| crystal | space group | method | remark | BaAs₃–BaBi₃ mixing energy (C2/m endmembers as reference) [meV per atom] |
|---|---|---|---|---|
| BaBi₂As | #12 | LDA | doubtful: it includes the strain energy of another functional's geometry | 57.26 |